DFT-r2SCAN run on RuAs12O20 (space group I23) finished: density = 5.21 g/cm^3, decomposition energy (negative if stable) = 241 meV atom⁻¹, cohesive energy (E_coh) = 3.97 eV per atom
DFT-r2SCAN run on PtTeO4 (space group C2/c) finished: density = 6.18 g/cm^3, decomposition energy (negative if stable) = 243 meV atom⁻¹, cohesive energy (E_coh) = 3.82 eV per atom
DFT-r2SCAN run on monoclinic Co2Fe6Mn (space group C2/m, #12) finished: density = 7.99 g/cm^3, decomposition energy (negative if stable) = 82 meV atom⁻¹, cohesive energy (E_coh) = 4.56 eV per atom, total density of states (TDOS) at EF = 0.64 per eV per atom
DFT-r2SCAN run on Pb3As2 (space group R-3m) finished: density = 8.68 g/cm^3, decomposition energy (negative if stable) = -25 meV atom⁻¹, cohesive energy (E_coh) = 2.94 eV per atom, total density of states (TDOS) at EF = 0.15 per eV per atom